Computed values

With PBE0-D3(BJ)/SMD//B3LYP-D4, we obtain for the Ge–Si bond-breaking reaction in the etching of SiGe by aqueous HF2⁻ with NH4⁺, modeled by the Ge(SiH3)3-SiH3 cluster (3 further explicit waters, etchant at 1 mol/L, its parts already together, direct path with no adduct) (remark: this method missed its lab check) a ΔG_RC relative to isolated reactants (T = 25 °C) of 27.2 kJ mol⁻¹, a Gibbs energy of the transition state relative to the separated reactants (Ge-F forms, Si-F forms, Ge-Si breaks and H transfer, 25 °C) of 191.2 kJ/mol and a free energy of the product complex with respect to the isolated reactants at 25 °C of 61.6 kJ mol⁻¹.

Calculations on the aqueous oxidation of the Ge-H bond of GeH2(SiH3)-H (a SiGe cluster model) by H2O2 with HCl (3 further explicit waters, etchant at 1 mol/L, its parts already together, one-step oxidation) with LC-ωPBE-D3(BJ)/SMD//B3LYP-D4 (remark: this method missed its lab check) yield a ΔG_RC relative to isolated reactants (T = 25 °C) of 27.1 kJ mol⁻¹, a Gibbs energy at 25 °C of the activated complex (forming Ge···O and H···O, breaking Ge···H and O···O) minus that of the isolated reactants of 149.8 kJ mol⁻¹ and a free energy of the product complex with respect to the isolated reactants at 25 °C of -351.8 kJ mol⁻¹.

With PBE0-D3(BJ)/SMD//B3LYP-D4, we obtain for Si–Ge oxidation by HO2⁻(aq) in SiGe modeled as the SiH2(GeH3)-GeH3 cluster (6 further explicit waters, etchant at 1 mol/L, multistep oxidation) (remark: this method missed its lab check) a ΔG_RC relative to isolated reactants (T = 25 °C) of 24.3 kJ mol⁻¹, a ΔG‡(TS1) vs. separated reactants (Si–O formation, 25 °C) of 47.9 kJ mol⁻¹, a free energy of the adduct intermediate relative to the isolated reactants at 25 °C of 29.6 kJ mol⁻¹, a Gibbs free energy of TS2 (Ge–O bond formation, Si–Ge and O–O bond cleavage, H transfer) relative to the separated reactants at 25 °C of 52.7 kJ mol⁻¹ and a free energy of the product complex with respect to the isolated reactants at 25 °C of -395.0 kJ mol⁻¹.

Calculations on the aqueous cleavage of the Si-Ge bond of Si(OH)2-Ge on an edge of a ten-atom cage cut from silicon and capped with H, as on a (100) face, with Si elsewhere (a cluster model of SiGe) by HF2⁻ (3 further explicit waters, etchant at 1 mol/L, associative path) with PBE0-D3(BJ)/SMD//B3LYP-D4 (remark: this method missed its lab check) yield a ΔG_RC relative to isolated reactants (T = 25 °C) of 8.4 kJ mol⁻¹, a ΔG‡(TS1) vs. separated reactants (Si–F formation, 25 °C) of 46.0 kJ mol⁻¹, a free energy of intermediate 1 (adduct) at 25 °C with respect to the separated reactants of 25.0 kJ mol⁻¹, a ΔG_TS2 relative to the free reactants (Si-Ge breaking, T = 25 °C) of 30.1 kJ mol⁻¹, a ΔG(IM2) relative to isolated reactants (bond cleaved, new group on central atom, T = 25 °C) of 8.6 kJ mol⁻¹ and a Gibbs energy ΔG of transition state 3 (hydrogen transfer step) with respect to infinitely separated reactants at 25 °C of 21.6 kJ mol⁻¹.

With LC-ωPBE-D3(BJ)/SMD//B3LYP-D4, we obtain for the aqueous cleavage of the Si-H bond of SiH-H on an edge of a ten-atom cage cut from silicon and capped with H, as on a (100) face (a cluster model of silicon) by acid hydrolysis with H3O⁺ (3 further explicit waters, etchant at 1 mol/L, direct path with no adduct) (remark: this method missed its lab check; probably too high, as the hydronium must stay beside the bond) a ΔG_RC relative to isolated reactants (T = 25 °C) of 31.9 kJ mol⁻¹, an activation free energy ΔG‡ for Si–H scission with Si–O bond formation and 2 H transfers at 25 °C (referenced to infinitely separated reactants) of 131.9 kJ mol⁻¹ and a free energy of the product complex with respect to the isolated reactants at 25 °C of -7.3 kJ mol⁻¹.

With LC-ωPBE-D3(BJ)/SMD//B3LYP-D4, we obtain for the aqueous cleavage of the Si-O bond of Si(OH)3-OB(OH)3⁻ (a cluster model of borosilicate glass) by HF2⁻ with NH4⁺ (3 further explicit waters, etchant at 1 mol/L, its parts already together, associative path) (remark: this method missed its lab check) a ΔG_RC relative to isolated reactants (T = 25 °C) of 4.8 kJ mol⁻¹, a ΔG‡(TS1) vs. separated reactants (Si–F formation, 25 °C) of 49.9 kJ mol⁻¹, a free energy of intermediate 1 (adduct) at 25 °C with respect to the separated reactants of 34.9 kJ mol⁻¹, a G_rel of the 2nd TS (H transfer, 25 °C, reference: reactants at infinite separation) of 46.5 kJ mol⁻¹, a free energy of intermediate 2 (an adduct) with respect to the isolated reactants at 25 °C of 22.0 kJ mol⁻¹ and a free energy of the product complex with respect to the isolated reactants at 25 °C of 0.0 kJ mol⁻¹.

Calculations on the aqueous cleavage of the Si-O bond of Si(CH3)(OH)2-OH (a cluster model of a low-k organosilicate) by acid hydrolysis with H3O⁺ (3 further explicit waters, etchant at 1 mol/L, associative path) with ωB97M-V/SMD//B3LYP-D4 (remark: this method missed its lab check; probably too high, as the hydronium must stay beside the bond) yield a ΔG_RC relative to isolated reactants (T = 25 °C) of 25.3 kJ mol⁻¹, a free energy of the adduct intermediate relative to the isolated reactants at 25 °C of 76.5 kJ mol⁻¹ and a free energy of the product complex with respect to the isolated reactants at 25 °C of 28.2 kJ mol⁻¹.

With ωB97M-V/SMD//B3LYP-D4, we obtain for the reaction of ClO⁻ with SiH2-Si in aqueous solution (Si-Si bond oxidation, (100)-like edge of a Si10 cage cluster capped with H) (3 further explicit waters, etchant at 1 mol/L, multistep oxidation) (remark: this method missed its lab check) a ΔG_RC relative to isolated reactants (T = 25 °C) of 35.5 kJ mol⁻¹, a ΔG‡(TS1) vs. separated reactants (Si–O formation, 25 °C) of 44.6 kJ mol⁻¹, a free energy of the adduct intermediate relative to the isolated reactants at 25 °C of 36.8 kJ mol⁻¹, a Gibbs energy of the second transition state relative to the separated reactants (Si-O forms, Si-Si breaks and O-Cl breaks, 25 °C) of 61.2 kJ/mol and a free energy of the product complex with respect to the isolated reactants at 25 °C of -414.7 kJ mol⁻¹.

With ωB97M-V/C-PCM//B3LYP-D4, we obtain for HF-induced Si–Si bond scission in the silicon model cluster Si(SiH3)(OH)2–SiH3 in the aqueous phase (4 further explicit waters, etchant at 1 mol/L, associative path) (remark: this method missed its lab check) a ΔG_RC relative to isolated reactants (T = 25 °C) of 21.7 kJ mol⁻¹, a ΔG‡(TS1) vs. separated reactants (Si–F formation, 25 °C) of 69.4 kJ mol⁻¹, a free energy of the adduct intermediate relative to the isolated reactants at 25 °C of 48.3 kJ mol⁻¹, a free energy of the second transition state (Si–Si bond breaking, 2 hydrogen transfers) with respect to the isolated reactants at 25 °C of 78.9 kJ mol⁻¹ and a free energy of the product complex with respect to the isolated reactants at 25 °C of -113.3 kJ mol⁻¹.

Calculations on aqueous Si–N hydrolysis (cluster: Si(NH2)3-NHBH2, model for: SiBN, reagent: H2O, assisting species: H3PO4) (3 further explicit waters, etchant at 1 mol/L, associative path) with ωB97M-V/SMD//B3LYP-D4 (remark: this method missed its lab check) yield a ΔG_RC relative to isolated reactants (T = 25 °C) of -8.7 kJ mol⁻¹, a ΔG‡(TS1) vs. separated reactants (Si–O formation, 25 °C) of 8.0 kJ mol⁻¹, a free energy of intermediate 1 (adduct) at 25 °C with respect to the separated reactants of -16.9 kJ mol⁻¹, a relative Gibbs energy of TS2 (2 H transfers, 25 °C, separated reactants = 0) of -11.3 kJ mol⁻¹, a free energy of intermediate 2 (an adduct) with respect to the isolated reactants at 25 °C of -64.0 kJ mol⁻¹ and a Gibbs energy of the third reaction intermediate (adduct) minus the summed Gibbs energies of the individual reactants at 25 °C of -46.7 kJ mol⁻¹.

With ωB97M-V/C-PCM//B3LYP-D4, we obtain for the hydrolysis of the Si–O bond of Si(CH3)(OH)2-OSiH3 (a low-k organosilicate cluster model) in aqueous solution (6 further explicit waters, in pure water, associative path) (remark: this method missed its lab check) a ΔG_RC relative to isolated reactants (T = 25 °C) of 6.8 kJ mol⁻¹, a free energy of the adduct intermediate relative to the isolated reactants at 25 °C of 97.3 kJ mol⁻¹, a ΔG_TS2 relative to the free reactants (Si-O breaking, T = 25 °C) of 105.0 kJ mol⁻¹ and a free energy of the product complex with respect to the isolated reactants at 25 °C of 30.0 kJ mol⁻¹.

With PBE0-D3(BJ)/SMD//B3LYP-D4, we obtain for the aqueous cleavage of the Si-O bond of Si(CH3)2-O in the ring Si(CH3)2O(SiH2O)3 (a cluster model of a low-k organosilicate) by F⁻ (3 further explicit waters, etchant at 1 mol/L, associative path) (remark: this method missed its lab check) a ΔG_RC relative to isolated reactants (T = 25 °C) of 40.4 kJ mol⁻¹, a ΔG‡(TS1) vs. separated reactants (Si–F formation, 25 °C) of 71.1 kJ mol⁻¹, a free energy of the adduct intermediate relative to the isolated reactants at 25 °C of 70.0 kJ mol⁻¹, a ΔG_TS2 relative to the free reactants (Si-O breaking, T = 25 °C) of 85.7 kJ mol⁻¹ and a free energy of the product complex with respect to the isolated reactants at 25 °C of 54.5 kJ mol⁻¹.

Calculations on the aqueous oxidation of the Ge-Si bond of Ge(OH)-Si at a corner of a ten-atom cage cut from silicon and capped with H, as on a (111) face, with Si elsewhere (a cluster model of SiGe) by peracetic acid (3 further explicit waters, etchant at 1 mol/L, multistep oxidation) with LC-ωPBE-D3(BJ)/SMD//B3LYP-D4 (remark: this method missed its lab check) yield a ΔG_RC relative to isolated reactants (T = 25 °C) of 9.3 kJ mol⁻¹, a ΔG‡(TS1) vs. separated reactants (Si–O formation, 25 °C) of 80.0 kJ mol⁻¹, a Gibbs energy of the uncleaved intermediate referenced to infinitely separated reactants at 25 °C of 65.8 kJ mol⁻¹, a Gibbs energy of the second transition state relative to the separated reactants (Ge-O forms, Ge-Si breaks and O-O breaks, 25 °C) of 98.9 kJ/mol and a free energy of the product complex with respect to the isolated reactants at 25 °C of -406.2 kJ mol⁻¹.

With PBE0-D3(BJ)/SMD//B3LYP-D4, we obtain for the aqueous oxidation of the Ge-Si bond of GeH2(SiH3)-SiH3 (a cluster model of SiGe) by H2O2 (no further explicit waters, etchant at 1 mol/L, one-step oxidation) (remark: this method missed its lab check) a ΔG_RC relative to isolated reactants (T = 25 °C) of 25.8 kJ mol⁻¹, a Gibbs energy at 25 °C of the activated complex (forming Ge···O and Si···O, breaking Ge···Si and O···O) minus that of the isolated reactants of 164.3 kJ mol⁻¹ and a free energy of the product complex with respect to the isolated reactants at 25 °C of -389.9 kJ mol⁻¹.

Calculations on acidic H3O⁺-promoted hydrolysis of GeH2(OH)-GeH3 in water breaking the Ge-Ge bond (cluster model of Ge) (3 further explicit waters, etchant at 1 mol/L, direct path with no adduct) with PBE0-D3(BJ)/SMD//B3LYP-D4 (remark: this method missed its lab check; probably too high, as the hydronium must stay beside the bond) yield a ΔG_RC relative to isolated reactants (T = 25 °C) of 15.7 kJ mol⁻¹, a G_rel(TS) referenced to separated reactants, Ge-O bond making, Ge-Ge bond breaking plus H transfer, 25 °C of 177.7 kJ mol⁻¹ and a free energy of the product complex with respect to the isolated reactants at 25 °C of 26.9 kJ mol⁻¹.

Calculations on scission of the Hf–O linkage in Hf(OH)3–OAl(OH)2(H2O) (cluster representing doped or mixed HfO2) by HF in the presence of H3O⁺ in water (3 further explicit waters, etchant at 1 mol/L, its parts already together, a path on which the metal first binds the new group) with r²SCAN-D4/SMD//B3LYP-D4 (remark: this method missed its lab check; includes the metal's uptake of water; the metal may hold too few waters; forms with a further bridge, which can be much lower, were left out) yield a ΔG_RC relative to isolated reactants (T = 25 °C) of -118.0 kJ mol⁻¹ and a ΔG‡(TS1) vs. separated reactants (Hf–F formation, 25 °C) of -71.1 kJ mol⁻¹.

Calculations on the aqueous cleavage of the Al-O bond of [Al(OH)3-OSi(OH)3]⁻ (a cluster model of a silicate of Al) by HF with H3O⁺ (3 further explicit waters, etchant at 1 mol/L, its parts already together, a path on which the metal first binds the new group) with ωB97M-V/SMD//B3LYP-D4 (remark: this method missed its lab check; includes the metal's uptake of water; the metal may hold too few waters; forms with a further bridge, which can be much lower, were left out) yield a ΔG_RC relative to isolated reactants (T = 25 °C) of -54.7 kJ mol⁻¹.

Calculations on Sn-O bond breaking by H3PO4(aq) in SnO2 modeled as a SnF3-OSn(OH)3 cluster (3 further explicit waters, etchant at 1 mol/L, a path on which the metal first binds the new group) with r²SCAN-D4/SMD//B3LYP-D4 (remark: this method missed its lab check; includes the metal's uptake of water; the metal may hold too few waters; forms with a further bridge, which can be much lower, were left out) yield a ΔG_RC relative to isolated reactants (T = 25 °C) of -159.4 kJ mol⁻¹, a G(intermediate) − G(separated reactants) at 25 °C (bond intact, new non-aqua ligand on the metal) of -196.1 kJ mol⁻¹ and a free energy of the product complex with respect to the isolated reactants at 25 °C of -165.9 kJ mol⁻¹.

Calculations on hydrolytic cleavage of the Ge–O bond in a Ge(OH)3-OSiH3 cluster representing the oxide of SiGe in water (6 further explicit waters, in pure water, associative path) with ωB97M-V/C-PCM//B3LYP-D4 (remark: this method missed its lab check) yield a ΔG_RC relative to isolated reactants (T = 25 °C) of 14.5 kJ mol⁻¹, a free energy of intermediate 1 (adduct) at 25 °C with respect to the separated reactants of 29.5 kJ mol⁻¹, a free energy of intermediate 2 (an adduct) with respect to the isolated reactants at 25 °C of 39.8 kJ mol⁻¹, a Gibbs energy ΔG of transition state 3 (hydrogen transfer step) with respect to infinitely separated reactants at 25 °C of 43.4 kJ mol⁻¹, a Gibbs energy of the third reaction intermediate (adduct) minus the summed Gibbs energies of the individual reactants at 25 °C of 37.7 kJ mol⁻¹ and a G_rel of the 4th TS (Ge–O bond-breaking step, 25 °C, separated reactants as reference) of 37.2 kJ mol⁻¹.

With ωB97M-V/C-PCM//B3LYP-D4, we obtain for SiF3-SiH3 + H2O2 + F⁻ in water, oxidation at the Si-Si bond (cluster model of silicon) (3 further explicit waters, etchant at 1 mol/L, its parts already together, multistep oxidation) (remark: this method missed its lab check) a ΔG_RC relative to isolated reactants (T = 25 °C) of 23.5 kJ mol⁻¹, a free energy of intermediate 1 (adduct) at 25 °C with respect to the separated reactants of -29.1 kJ mol⁻¹, a free energy of intermediate 2 (an adduct) with respect to the isolated reactants at 25 °C of 21.2 kJ mol⁻¹, a ΔG of TS3 relative to separated reactants (Si–O formation, Si–Si and O–O scission, H transfer, 25 °C) of 38.7 kJ mol⁻¹ and a free energy of the product complex with respect to the isolated reactants at 25 °C of -577.3 kJ mol⁻¹.

With PBE0-D3(BJ)/SMD//B3LYP-D4, we obtain for Si–Si bond oxidation by H2O2 in the presence of NH3 in water (SiHF2-SiH3 cluster model of Si) (3 further explicit waters, etchant at 1 mol/L, its parts already together, multistep oxidation) (remark: this method missed its lab check) a ΔG_RC relative to isolated reactants (T = 25 °C) of 25.6 kJ mol⁻¹, a ΔG‡(TS1) vs. separated reactants (Si–O formation + H transfer, 25 °C) of 32.0 kJ mol⁻¹, a free energy of the adduct intermediate relative to the isolated reactants at 25 °C of -11.2 kJ mol⁻¹, a Gibbs energy at 25 °C of the second activated complex (formation of Si–O, scission of Si–Si and O–O, transfer of hydrogen) taking the separated reactants as zero of 9.1 kJ mol⁻¹ and a free energy of the product complex with respect to the isolated reactants at 25 °C of -538.0 kJ mol⁻¹.

Calculations on the aqueous cleavage of the Si-Si bond of SiH3-SiH3 (a cluster model of silicon) by HF (4 further explicit waters, etchant at 1 mol/L, associative path) with ωB97M-V/SMD//B3LYP-D4 (remark: this method missed its lab check) yield a ΔG_RC relative to isolated reactants (T = 25 °C) of 29.0 kJ mol⁻¹, a Gibbs activation energy ΔG‡ of TS1 measured from the separate reactants (2 H transfers with formation of the Si-F bond, 25 °C) of 84.6 kJ mol⁻¹, a free energy of the adduct intermediate relative to the isolated reactants at 25 °C of 78.1 kJ mol⁻¹ and a free energy of the product complex with respect to the isolated reactants at 25 °C of -61.7 kJ mol⁻¹.

With LC-ωPBE-D3(BJ)/SMD//B3LYP-D4, we obtain for the aqueous cleavage of the Si-O bond of Si(OH)2-O in the ring Si(OH)2O(SiH2O) (a cluster model of strained SiO2) by two HF (3 further explicit waters, etchant at 1 mol/L, its parts already together, associative path) (remark: this method missed its lab check) a ΔG_RC relative to isolated reactants (T = 25 °C) of 24.0 kJ mol⁻¹, a Gibbs activation energy ΔG‡ of TS1 measured from the separate reactants (4 H transfers with formation of the Si-F bond, 25 °C) of 35.7 kJ mol⁻¹, a free energy of the adduct intermediate relative to the isolated reactants at 25 °C of -7.4 kJ mol⁻¹ and a free energy of the product complex with respect to the isolated reactants at 25 °C of -90.4 kJ mol⁻¹.

With DLPNO-CCSD(T)/CBS//B3LYP-D4 plus ωB97M-V/SMD solvation, we obtain for F⁻-induced Si–O bond scission in the SiGe model cluster SiH2(GeH3)-OH in water (3 further explicit waters, etchant at 1 mol/L, associative path) (remark: this method missed its lab check) a ΔG_RC relative to isolated reactants (T = 25 °C) of 22.9 kJ mol⁻¹ and a free energy of the adduct intermediate relative to the isolated reactants at 25 °C of 36.5 kJ mol⁻¹.